[PET-OMat-S (machine-learned potential)] Ni3PdSi8 in Pm-3m, no. 221: polycrystalline transverse sound velocity = 2.307 km s⁻¹, θD from elastic constants = 322.6 K
[DFT-LDA] TaTiPd4Zn2 in Cmmm: theoretical E_gap = 0.00 eV
[GGA-PBEsol] Cu2Al2Se3S in C2, no. 5: hole effective mass mh* harmonically averaged over directions = 0.384 m₀, GH = 31.13 GPa, Young's modulus E in the Hill approximation = 82.36 GPa, maximum zone-centre vibrational frequency of the computational cell = 405.3 cm⁻¹, ΔH_mix relative to CuAlSe2 (I-42d) and CuAlS2 (I-42d) = 3.637 meV per atom, VRH Poisson's ratio = 0.323
[r2SCAN+D3(BJ)] ordered Sc0.5In0.5N in P4/nmm, no. 129 (remark: doubtful): low-frequency dielectric constant = 39.8